Simulation summary

Task: estimate the r2SCAN meta-GGA result for YScZn (P6_3/mmc).
Answer: average net Bader charge per Y atom 1.31 e, average net Bader charge per Sc atom 1.06 e and average net Bader charge per Zn atom -2.37 e